Simulation summary

We ran r2SCAN on CaMg3Au [P21/m] (remark: elastically unstable) and found that its calculated density is 4.31 g/cm3.